At the r²SCAN with HSE06's shift level, amorphous Si19Ga15Se66 (remark: a learned potential made the glass) shows a refractive index at 1550 nm of 2.231.

According to r²SCAN with HSE06's shift, amorphous As43Te57 (remark: a learned potential made the glass) has a refractive index at 1550 nm of 4.452.

At the r²SCAN with HSE06's shift level, amorphous Sb33Se15Te52 (remark: a learned potential made the glass) shows a refractive index at 1550 nm of 4.775.

According to r²SCAN with HSE06's shift, amorphous Ge42S33Se25 (remark: a learned potential made the glass) has a refractive index at 1550 nm of 2.727.